Computed values

We ran ωB97X-D3(BJ) on gaseous GeMe3(dmae)⁺ (doublet, cation of: (2-dimethylaminoethoxy)trimethylgermane) and found that its q$_{Hirshfeld}$(Ge) is 0.48 e, its charge per CH3 ligand (Hirshfeld) is -0.04 e, its Hirshfeld charge on the 2-dimethylaminoethoxo ligand is 0.65 e, its Hirshfeld spin on Ge is 0.00, its Hirshfeld fragment spin population per methyl ligand is 0 and its Hirshfeld spin population on the 2-dimethylaminoethoxo ligand is 0.99.

When gaseous GeHBr2 (name: dibromogermyl radical) is calculated with ωB97X-D3(BJ), the q$_{Hirshfeld}$(Ge) is 0.28 e, the q$_{Hirshfeld}$(H) is -0.03 e, the partial charge per Br atom (Hirshfeld) is -0.12 e, the Hirshfeld spin on Ge is 0.64, the Hirshfeld spin on H is 0.10 and the Hirshfeld spin density on each bromine atom is 0.13.

We ran ωB97X-D3(BJ) on gaseous GeMe2(NH2)2⁺ (doublet, cation of: diaminodimethylgermane) and found that its q$_{Hirshfeld}$(Ge) is 0.57 e, its charge per CH3 ligand (Hirshfeld) is 0.05 e, its Hirshfeld q(NH2) per ligand is 0.16 e, its Hirshfeld spin on Ge is 0.01, its Hirshfeld fragment spin population per methyl ligand is 0 and its Hirshfeld spin population on each NH2 ligand is 0.50.

When gaseous GeF4(OMe2)⁺ (doublet, in loosely held pieces, cation of: (dimethyl ether)tetrafluorogermanium) is calculated with ωB97X-D3(BJ), the q$_{Hirshfeld}$(Ge) is 0.80 e, the lowest F Hirshfeld atomic charge is -0.20 e, the most positive F net atomic charge by Hirshfeld partitioning is -0.16 e, the Hirshfeld spin on Ge is 0.00 and the Hirshfeld spin density on each fluorine atom is 0.00.